crystal; symmetry; case; method; remark; result
VFe₆Ir; P4/mmm; neutral point defect Fe(V), 32-atom simulation cell; DFT (r2SCAN); doubtful; "mean density of states in a window of roughly ±0.4 eV centred on E_F 0.475 states/eV per atom; spin polarization near the Fermi level -12.74 %; cell spin magnetic moment 63.57 Bohr magnetons; largest atomic spin magnetic moment 2.868 Bohr magnetons"
La₈Bi₃Te₄Se; R-3m; point defect W(Bi), 1 of 6 replaced; r²SCAN+SOC; -; mean density of states in a window of roughly ±0.4 eV centred on E_F 0.512 states/eV per atom
Al; I4/mmm; -; DFT (r2SCAN); -; mean density of states in a window of roughly ±0.4 eV centred on E_F 0.356 states/eV per atom
Mg₁₅Y; P-6m2; -; hybrid DFT (HSE06); -; mean density of states in a window of roughly ±0.4 eV centred on E_F 0.393 states/eV per atom
WMn₂Si; Fm-3m; point defect Ta(W), 1 of 8 replaced; HISS; -; mean density of states in a window of roughly ±0.4 eV centred on E_F 0.432 states/eV per atom
Pt4Ni2GeSi2; Pm; Sb substituting for Si (site 2 of 2), 1 in 8; DFT (PBEsol); -; mean density of states in a window of roughly ±0.4 eV centred on E_F 0.260 states/eV per atom
Rh₆PtGa; C2/m; neutral point defect V(Ga), 32-atom simulation cell; hybrid DFT (HSE06); -; mean density of states in a window of roughly ±0.4 eV centred on E_F 0.812 states/eV per atom
Y₄O; Pm-3m; point defect Hf(Y) (12-fold site), 1 of 32 replaced; DFT (r2SCAN); -; mean density of states in a window of roughly ±0.4 eV centred on E_F 1.170 states/eV per atom
Ta₃Si₅C₈; P3m1; -; DFT (PBEsol); -; "mean density of states in a window of roughly ±0.4 eV centred on E_F 0.312 states/eV per atom; Voigt–Reuss–Hill shear modulus 99.64 GPa; VRH-averaged elastic modulus E 258.4 GPa; second-order elastic constant C11 408.5 GPa; second-order elastic constant C12 118.2 GPa; second-order elastic constant C13 106.2 GPa"
Pt₂Ni₃; R-3m; point defect Au(Pt), 12.5% Au-doped; DFT (r2SCAN); -; "mean density of states in a window of roughly ±0.4 eV centred on E_F 0.916 states/eV per atom; spin polarization near the Fermi level -61.67 %; cell spin magnetic moment 11.42 Bohr magnetons; largest atomic spin magnetic moment 0.927 Bohr magnetons"
Sc₂BiSe; R-3m; point defect In(Sc), 1 of 14 replaced; DFT (r2SCAN); -; mean density of states in a window of roughly ±0.4 eV centred on E_F 0.462 states/eV per atom
Sr2Pt4Ga3Bi; C222; neutral Sr vacancy, 30-atom cell; MS-PBEl; -; mean density of states in a window of roughly ±0.4 eV centred on E_F 0.455 states/eV per atom
TiSi₂; P3₂12; point defect Ge(Ti), 1 of 9 replaced; DFT (r2SCAN); -; mean density of states in a window of roughly ±0.4 eV centred on E_F 0.383 states/eV per atom
ZrMo₂B₄; C2/m; point defect Ta(Mo), 1 of 10 replaced; hybrid DFT (HSE06); -; mean density of states in a window of roughly ±0.4 eV centred on E_F 0.260 states/eV per atom
FeSi; Pm-3m; point defect Ag(Fe), 12.5% Ag-doped; HISS; doubtful; mean density of states in a window of roughly ±0.4 eV centred on E_F 0.215 states/eV per atom
Ca₄CuNi₃Si₈; C2/m; -; hybrid DFT (HSE06); -; "mean density of states in a window of roughly ±0.4 eV centred on E_F 0.238 states/eV per atom; formation energy referenced to the P63/mmc phases of CaNiSi₂ and CaCuSi₂ -6.569 meV atom⁻¹"
CrFeCo₄Al₂; R-3m; point defect Cd(Al), 25% Cd-doped; DFT (PBEsol); doubtful; "mean density of states in a window of roughly ±0.4 eV centred on E_F 0.786 states/eV per atom; spin polarization near the Fermi level 49.49 %; cell spin magnetic moment 15.19 Bohr magnetons; largest atomic spin magnetic moment 2.683 Bohr magnetons"
RuB; P-6m2; Pb substituting for Ru, 1 in 18; r²SCAN+SOC; -; mean density of states in a window of roughly ±0.4 eV centred on E_F 0.312 states/eV per atom
L12 TiAl₃; Pm-3m; point defect Pb(Ti), 12.5% Pb-doped; hybrid DFT (HSE06); -; mean density of states in a window of roughly ±0.4 eV centred on E_F 0.442 states/eV per atom
Y₂Ga₂Se; R-3m; point defect S(Se), 1 of 7 replaced; DFT (r2SCAN); -; mean density of states in a window of roughly ±0.4 eV centred on E_F 0.218 states/eV per atom
PtAu₄Ag; Cmmm; neutral point defect Pt(Ag), 36-atom simulation cell; hybrid DFT (HSE06); -; mean density of states in a window of roughly ±0.4 eV centred on E_F 0.244 states/eV per atom
ordered Zr₀.₅Ti₀.₅Se₁.₂₅Te₀.₇₅; P1; point defect Bi(Te) (site 2 of 3), 1 of 9 replaced; rVV10; -; mean density of states in a window of roughly ±0.4 eV centred on E_F 0.474 states/eV per atom
CaZn₂Al₂; Cmme; point defect Si(Al) (5-fold site), 1 of 12 replaced; BEEF-vdW; -; mean density of states in a window of roughly ±0.4 eV centred on E_F 0.323 states/eV per atom
PdGe3P2; P1; -; DFT (PBEsol); -; mean density of states in a window of roughly ±0.4 eV centred on E_F 0.171 states/eV per atom
ordered TiIrSi₀.₇₅Ge₀.₂₅; Pm; -; hybrid DFT (HSE06); doubtful: the cells may differ in a second way, such as a distortion that only some of them made, so their differences needn't come from the stated change; "mean density of states in a window of roughly ±0.4 eV centred on E_F 0.414 states/eV per atom; formation energy referenced to the Pnma phases of TiIrSi and TiIrGe -4.986 meV atom⁻¹"
Ti₃Se₄; P6₃/m; point defect Re(Ti), 1 of 12 replaced; v2-sregTM; -; mean density of states in a window of roughly ±0.4 eV centred on E_F 0.626 states/eV per atom
La₃B₄; Immm; neutral point defect V(B) (site 2 of 2), 35-atom simulation cell; DFT (r2SCAN); -; mean density of states in a window of roughly ±0.4 eV centred on E_F 0.673 states/eV per atom
CsCl-type FeAl; -; point defect Hf(Fe), 1 of 16 replaced; DFT (PBEsol); -; "mean density of states in a window of roughly ±0.4 eV centred on E_F 1.076 states/eV per atom; spin polarization near the Fermi level -50.73 %; largest atomic spin magnetic moment 0.603 Bohr magnetons"
Ti₂Ni; Fd-3m; -; DFT (PBEsol); -; mean density of states in a window of roughly ±0.4 eV centred on E_F 1.484 states/eV per atom
anti-CdI2-type Ti2O; P-3m1; -; r²SCAN+rVV10; -; mean density of states in a window of roughly ±0.4 eV centred on E_F 0.362 states/eV per atom
Mg2NiSi; P63/mmc; (10-10) surface, 3.5 Å film; DFT (r2SCAN); -; mean density of states in a window of roughly ±0.4 eV centred on E_F 0.408 states/eV per atom
Sr2AuSb; P4/mmm; neutral Sr vacancy, 32-atom cell; DFT (r2SCAN); -; mean density of states in a window of roughly ±0.4 eV centred on E_F 0.318 states/eV per atom